Formula	Symmetry	System	Theory	Remark	Binding energy (positive if they attract) [eV]
Ru	No. 194	interstitial-interstitial B–H complex, 96-site cell, pair separation 2.72 Å, 2 common host neighbours, B with 6 and H with 6 Ru neighbours	DFT-r2SCAN	not checked against measurements	-0.026
Mo	No. 229	interstitial-interstitial H–O complex, supercell of 108 sites, pair distance 2.38 Å, 1 shared host neighbour, H with 4 and O with 4 neighbouring Mo	PBEsol on rescaled r²SCAN geometries	not checked against measurements	0.207